DFT results

Calculations on cubic perovskite sodium tantalate with DFT (r2SCAN) yield a net moment of 0.00 μB per atom.

With DFT (r2SCAN), we obtain for pyrochlore yttrium hafnate a net moment of 0.00 μB per atom.

With DFT (r2SCAN), we obtain for the scandium aluminum nitride Sc6Al4N3 (P4/mmm, No. 123) (remark: the magnetic order is undecided) a net moment of 0.04 μB per atom.

With DFT (r2SCAN), we obtain for the scandium titanium tantalum carbide Sc3TiTa4C8 (C2/m, No. 12) a net moment of 0.00 μB per atom.

Calculations on the rhodium vanadium sulfide RhV7S14 (P-3, No. 147) with DFT (r2SCAN) (remark: the magnetic order is undecided) yield a net moment of 0.29 μB per atom.

With DFT (r2SCAN), we obtain for the titanium aluminum silicide TiAl2Si (Pmma, No. 51) a net moment of 0.00 μB per atom.

With DFT (r2SCAN), we obtain for the lithium iridium oxide LiIr2O4 (P2/m, No. 10) (remark: the magnetic order is undecided) a net moment of 0.00 μB per atom.

With r²SCAN+rVV10, we obtain for Ba2SnTe4 (P21) a net moment of 0.00 μB per atom.

With DFT (r2SCAN), we obtain for Ti2CS (P63/mmc) a net moment of 0.00 μB per atom.

With r²SCAN+U, we obtain for the yttrium iron oxide YFe2O5 (P21/c, No. 14) a net moment of 0.00 μB per atom.

Calculations on AlZn4LiSi6S6 (Cmc21, No. 36) with DFT (PBEsol) yield a net moment of 0.00 μB per atom.

With DFT (r2SCAN), we obtain for Ac3GeS2 (C2/c, No. 15) a net moment of 0.00 μB per atom.

Calculations on the hafnium carbide Hf16C15 (R-3m, No. 166) with DFT (r2SCAN) yield a net moment of 0.00 μB per atom.

Calculations on the potassium zinc tungsten oxide K3ZnW2O9 (P21/c, No. 14) with r²SCAN+U yield a net moment of 0.00 μB per atom.

Calculations on WMgYNaO6 (P21, No. 4) with r²SCAN+U yield a net moment of 0.00 μB per atom.

Calculations on Sc2Mo3O12 (scandium molybdate) (P2/c, No. 13) with DFT (r2SCAN) yield a net moment of 0.00 μB per atom.